DFT results

[RPBE ΔSCF on r2SCAN+rVV10 geometries] adsorbate-free Co(0001), surface Co atom (bonded to 9 Co, and to Si of the adsorbate; level with the adsorbate-free surface's top heavy atom; one of 2 alike) beside the adsorbed product of the step SiMe3* → SiMe2* + Me* (earlier: SiMe3(NMe2) dissociates at its bond to NMe2), 1.19 nm⁻² coverage (remark: its lab check passed, but had no case like this; the product may have lower forms; about the mean of a spin-split line): ΔBE(Co 2p3/2) vs. the substrate peak = -0.07 eV